DFT results

According to r2SCAN, Zr5O2 (space group C2/c) has a theoretical Eg of 0.00 eV.

At the r2SCAN level, La3Bi5O12(110) (space group I-43m) shows a surface energy σ of 0.71 J/m^2.

According to RPBE, WRu2Os (space group Cmcm) (slab: large) (remark: −0.40 eV on another face) has a nitrogen adsorption energy minus oxygen adsorption energy calculated with the RPBE functional of -0.09 eV.

At the HSE06 level, In2Te5 (space group I4/m) shows a theoretical Eg of 1.50 eV.